With PET-MAD-S 1.6 (machine-learned potential), we obtain for TiTaWPt [F-43m] an E_f of -0.4 eV/atom. With optB88-vdW, we obtain for K2InGaS4 [I-4] a harmonic average of the effective mass of holes over crystal directions of 0.775 m_e. Calculations on BaScS2F [P4/mmm] with r²SCAN0+SOC yield a computed lowest direct bandgap of 3.524 eV. Calculations on CuAl2-type Fe2B with SevenNet-l3i5 (machine-learned potential) yield an E_f of -0.4 eV/atom. As measured, it has a formation enthalpy of -71.13 kJ/mol (298 K).